{"formula": "α-cristobalite SiO2(101) slab with single (Q3) silanols at a coverage of 4.9 nm⁻²", "case": "surface O atom (bonded to H and Si, and to Hf of the adsorbate; level with the adsorbate-free surface's top heavy atom) beside the adsorbed product of the step O-H* + HfCp(NMe2)3 → O-Hf(NMe2)3* + CpH, adsorbate coverage of 0.61 per nm²", "xc": "HSE06 ΔSCF on r2SCAN+rVV10 geometries", "remark": "its lab check passed, but had no case like this; the product may have lower forms", "O 1s core-electron binding energy (CEBE) from the adsorbate-free substrate's vacuum level on a scale anchored to one measured line [eV]": 538.97, "XPS chemical shift of O 1s from the substrate component [eV]": 1.01}